We ran rev-vdW-DF2 on the reaction Rh(hfac)(CO)2* → Rh(CO)2* + hfac* on Rh(111) precovered with 23.5 B per nm² (1.57 nm² cell, hfac: hexafluoroacetylacetonate) (remark: the layer has a lower arrangement that the search missed; the saddle has no imaginary mode on a rigid slab; the surface itself rearranges; the search may have missed a lower arrangement of the layer; DFT didn't follow the whole path; an earlier saddle may be higher) and found that its Rh–O distance in the transition state, breaking bond is 2.58 angstrom, its Bader charge on the adsorbate in the transition state (net) is -3.00 e and its zero-point energy correction to the forward activation energy is -0.02 eV.